Calculated properties

Formula  Space group  Method  Remark  Result
ordered In0.25Ga0.75P  Amm2, No. 38  r2SCAN0  -  calculated direct gap E_g,dir 2.934 eV
AlB3N3Sb  Cm  DFT-HSE06  doubtful: it includes the strain energy of another functional's geometry  formation enthalpy -0.40 eV per atom